When the gas-phase reaction SiEtCl3 → SiHCl3 + C2H4 is calculated with ωB97M(2)//PBE0-D3(BJ) (remark: not checked against measurements), the enthalpy of activation at 298 K (one step) is 359.0 kJ mol⁻¹.

When a Mg atom (in C6H18HfMgN3O; bonded to O and N, and to 2 O of the surface) of the adsorbed product of the step Mg-O-H* + Hf(NMe2)4 → Mg-O-Hf(NMe2)3* + HNMe2 (earlier: MgCp2 binds at O-H and loses Cp as CpH, then H2O replaces the grafted group's Cp with OH, releasing CpH) on (101) surface of α-cristobalite SiO$_2$ with a single-silanol density of 4.9 nm⁻² (adsorbed at a surface density of 0.61 × 10¹⁴ per cm²) is calculated with r2SCAN on r2SCAN+rVV10 geometries (remark: the product may have lower forms), the ground-state Bader charge of Mg is 1.67 e, the Mg Bader charge (core-hole state, incl. hole charge) is 2.28 e and the adsorbate's uptake of Bader electrons in response to core ionisation (overstates the charge transfer) is 0.18.

When the reaction AlH2(EtCp)* → AlH2* + (EtCp)* on Al/Co-terminated CoAl(110) is calculated with r2SCAN+rVV10//rev-vdW-DF2 (remark: this method puts whole depositions too far uphill; the slab's lower magnetic state isn't used), the reaction energy with each species adsorbed separately is 0.31 eV.

When the gas-phase dissociative electron attachment e⁻ + InMe2Et → InMeEt + CH3⁻ is calculated with B2GP-PLYP-D3(BJ)//ωB97X-D3(BJ) (remark: not checked against measurements), the thermodynamic threshold (T = 0 K) is 2.65 eV.

We ran transition-state theory on r2SCAN+rVV10 on the reaction [C5H9O2]* + Hf(NMe2)4 → NMe2* + [C5H9O2]Hf(NMe2)3 (Hf(NMe2)4 = tetrakis(dimethylamido)hafnium) at a full inhibitor layer of pivalic acid (bound by tBuCOOH + NH2* → C5H9O2* + NH3; 3.4 per nm²) on amorphous Si$_3$N$_4$ film surface with NH$_2$ and NH site densities of 4.3 and 4.3 nm⁻², respectively (10 Pa gas pressure, 1.16 nm² cell) (remark: not checked against measurements; from a constrained structure, not a true saddle; its edge-sharing tetrahedra may be unusually reactive; one patch of a glass that a learned potential made; other bonds change too; the final products' energy is unknown; the slab has a lower form; with estimated vibrations) and found that its base-10 logarithm of the per-site net rate in s⁻¹ at 150 °C, assuming no competing reactions is -67.1, its base-10 logarithm of the per-site net rate in s⁻¹ at 250 °C, assuming no competing reactions is -55.6 and its base-10 logarithm of the per-site net rate in s⁻¹ at 350 °C, assuming no competing reactions is -47.7.

When the reaction aniline → C6H6N* + H* (by C-H scission) on clean Ru(10$\bar{1}$0) surface (in-plane cell area 0.92 nm²) is calculated with RPBE//r2SCAN+rVV10 (remark: r2SCAN+rVV10 missed its lab check on barriers; its electronic state is in doubt; r2SCAN+rVV10's magnetism here may be an artefact), the activation barrier from the adsorbed state is 0.35 eV and the apparent barrier (transition state vs. separated reactants) is -0.41 eV.

When the gas-phase dissociative ionization e⁻ + Mo(PhEt)(CO) → Mo(CO)⁺ + PhEt + 2 e⁻ (PhEt: ethylbenzene) is calculated with PBE0-D3(BJ)//ωB97X-D3(BJ) (remark: not checked against measurements), the thermodynamic threshold (T = 0 K) is 9.11 eV.

When aqueous [Zn(NO3)(OH)(H2O)3] (distorted octahedral, singlet, ligand bound by 2 O; ligand, in any protonation state: nitrate) is calculated with B3LYP-D4/C-PCM with no outer waters, the O-H bond distance (most positive H) is 0.972 angstrom, the ZPE is 264.0 kJ mol⁻¹ and the number of atoms directly bonded to the zinc atom is 6.

When H at the asymmetric 52.2° grain boundary (3 -4 0)/(2 -11 10) (Σ75) in bcc Mo (lowest arrangement found, 5.37 solute atoms per nm²) is calculated with PBEsol + Landauer transport (remark: the same calculation in r2SCAN missed its lab check on pure metals' clean boundaries; a lower structure may exist), the change in specific resistance relative to the clean grain boundary is 0.062 fΩ m², the area-specific resistance is 0.969 fΩ m², the mean electron reflectivity seen from the (3 $\bar{4}$ 0) grain is 54.4 %, the mean electron reflectivity seen from the (2 $\bar{1}$1 10) grain is 53.7 % and the Landauer conductance divided by cross-sectional area is 0.5583 ×10¹⁵ S/m².

When the ionization of [Pt(NH$_3$)$_2$(H$_2$O)$_2$]²⁺ in water to H⁺ and the conjugate base [Pt(NH$_3$)$_2$(OH)(H$_2$O)]⁺ is calculated with DLPNO-CCSD(T)/CBS//B3LYP-D4 plus ωB97M-V/SMD solvation with no outer waters and a literature proton hydration energy (remark: the same calculation in ωB97M-V/SMD missed its lab check; the method's mean absolute error on like measurements is 4.4 log units), the acid ionization constant (pK_a) at 25 °C is 2.5.

We ran r2SCAN+rVV10 with HSE06 band edges on interstitial Ta in 3R-MoS2 in R3m (remark: a lower state may be missing; a further charge may be stable) and found that its highest stable defect charge state is 3 e and its lowest thermodynamically stable charge state is 0.00 e.

When a C atom (bonded to 3 H and N; one of 2 alike) of intact adsorbed SiMe3(NMe2) on bare α-Al2O3(0001) (coverage 0.73 per nm²) is calculated with r2SCAN+rVV10, the carbon–hydrogen bond length is 1.09 angstrom, the carbon–nitrogen bond length is 1.49 angstrom and the height above the topmost non-hydrogen atom of the adsorbate-free surface is 2.7 angstrom.